formula & space group & system & theory & ⁶⁷Zn electric quadrupole coupling e²qQ/h [MHz] & integrated spin magnetization in the atom's Voronoi volume [electrons] \\
\hline
zincite (zinc oxide) & - & Zn-site vanadium, charge +2, spin 1/2, about Cs symmetry, nucleus: Zn with 4 O at 1.93 to 2.09 Å, 3.31 Å from the atom with the most spin, mean of 2 alike & DD-PBE0 on HSE06 geometries & 22.4 & 0.003 \\
monoclinic IGZO & P2/m, #10 & N$_{\mathrm{O}}$ defect, Ga and Zn ordered in rows, charge 0, spin 1/2, on the O site with 2 Ga and 2 Zn at a mean 2.03 Å, about Cs symmetry, nucleus: Zn with 4 O at 1.95 to 1.99 Å, 2.5 Å from the atom with the most spin & DD-PBE0 on HSE06 geometries & -6.05 & 0.019 \\